DFT results

fluorinated (110) surface of rutile SnO2 bearing 9.3 F atoms per nm², reaction Sn(HCOO)2* + F* + HCOOH(g) → Sn(HCOO)3* + HF(g) at a top Sn atom (originally bonded to 5 O and 1 F), cell area 1.29 nm²
functional: rev-vdW-DF2//r²SCAN+rVV10
remark: not checked against measurements; a state may be metastable; sensitive to the slab's thickness
reaction energy of the ligand uptake step: 0.05 eV

β-gallium oxide, Zn-on-Ga substitution paired with a Zr-on-Ga substitution, charge +1, spin 1/2, on the Ga site with 4 O at a mean 1.84 Å and the Ga site with 6 O at a mean 2.00 Å, about C1 symmetry, nucleus: O with 2 Ga at 1.90 to 2.02 Å and 1 Zn at 1.98 Å, with the most spin
functional: r²SCAN on HSE06 geometries
remark: in a test radical the isotropic part was over 25% off the all-electron value
isotropic hyperfine parameter a for ¹⁷O: -98.0 MHz
axial component of the ¹⁷O hyperfine tensor, (A∥ − A_iso)/2: -95.3 MHz

HfZrO4 (space group Pc), Y on Zr's site next to a vacancy of O, polar orthorhombic phase, Hf and Zr in alternate (001) planes, charge +2, spin 1/2, on the O site with 1 Hf and 2 Zr at a mean 2.11 Å, about C1 symmetry, nucleus: Zr with 7 O at 2.02 to 2.27 Å, 3.07 Å from the atom with the most spin
functional: PBEsol on HSE06 geometries
⁹¹Zr quadrupole coupling constant CQ: -20.7 MHz
local spin population from Voronoi analysis: -0.005 electrons

the reaction Ir(CH2CHCH2)(CO)3* + O* → Ir(CH2CCH2)(CO)3* + OH* on Ir(211) precovered with 7.7 O per nm², 1.82 nm² cell
functional: r²SCAN+rVV10//rev-vdW-DF2
remark: the same calculation in rev-vdW-DF2 missed its lab check on clean surfaces' barriers; an adsorbed state may be short-lived; it may split as it lands; the barrier may be too high, as the path starts above the reactants' lowest state
reaction barrier referenced to the separately adsorbed reactants: 1.78 eV

polar orthorhombic (Pca21) HfO2 with La on 6.25% of the cation sites and compensating vacancies on 1.56% of the O sites, (001) epitaxial film, biaxial strain of +2%, alloy modelled by one Hf30La2O63 SQS, spatially uniform switching by oxygen transit through the metal planes, via Pbcm
functional: r²SCAN+rVV10
saddle-point volume per cation site: 33.77 Å3
theoretical E_gap (at the transition state): 3.71 eV

AlN (aluminum nitride), Li-on-Al substitution paired with H at an interstitial site, q = -1, C3v
functional: PBEsol at r²SCAN's lattice
H-N bond distance at the defect site: 1.026 Å
H...N separation between the hydrogen of the defect and the closest acceptor it points towards: 2.536 Å
Li-H bond distance at the defect site: 1.753 Å

hexagonal HfB2 (hafnium diboride) (space group P6/mmm, no. 191), Ag interstitial migration
functional: PBEsol on r²SCAN geometries
remark: not checked against measurements; a lower path may be missing
activation energy for migration within the (001) plane: 3.83 eV
upper limit on the migration energy for diffusion in all three dimensions: 4.07 eV
migration barrier for purely interstitial diffusion, without occupying a host lattice site: 0.18 eV

C vacancy with added H near the interface of nitrided SiO2 on the polar faces of 4H-SiC, 3.8 Å from interface 1 into the 4H-SiC, Si-face (0001) 4H-SiC in contact with nitrided SiO2
functional: r2SCAN meta-GGA
remark: one site in one model; not checked against measurements
energy of the passivation reaction with atoms taken from or returned to H2 molecules, for a Fermi level in the middle of the 4H-SiC band gap (negative when exothermic): -0.27 eV

F dopant at the O site of amorphous In-Ga-O with cation ratio In:Ga = 1:2, O site originally coordinated by Ga (1.83 Å) and two In (2.06 and 2.15 Å)
functional: r2SCAN meta-GGA
remark: a learned potential made the glass; not checked against measurements; one site in one model; it settled at another place or with other bonds; includes a lasting rearrangement of the glass
Fermi level, counted upwards from the conduction band minimum, at which the ion takes two electrons and parts into a neutral O vacancy and a distant ion (charge +1): 0.42 eV

bare MgO(100), F atom (bonded to 3 Mg of the surface) of reacted XeF2 (split into Xe (with no bond to the surface) and 2 × F (on Mg)), coverage 0.71 per nm²
functional: PBEsol ΔSCF on r²SCAN+rVV10 geometries
remark: its lab check passed, but had no case like this; other products may be lower
F 1s BE (vs. E_vac of the adsorbate-free surface, one-point calibration to experiment): 689.41 eV

wurtzite Al0.67Sc0.33N(0001) capacitor with short-circuited Mo(110) electrodes, 8 cation planes thick, ordered alloy with zigzag chains of the rarer cation, bcc Mo strained to fit the film, abrupt single-domain model, with 1/3 N removed and 1/3 O added for each outermost cation at its top interface, polarized toward the top interface, planes counted from the interface that the polarization points away from
functional: r²SCAN+rVV10
remark: not checked against measurements
out-of-plane polar cation–anion displacement δz in cation plane 7: 0.49 Å

the aqueous cleavage of the Si-N bond of SiF3-N(CH3)2 (a cluster model of SiCN) by HF, 3 further explicit waters, etchant at 1 mol/L, associative path
functional: r²SCAN-D4/SMD//B3LYP-D4
remark: this method missed its lab check; no saddle was found, so a constrained structure stands in for it
G_rel of the 4th TS (Si–N bond-breaking step, 25 °C, separated reactants as reference): -30.6 kJ/mol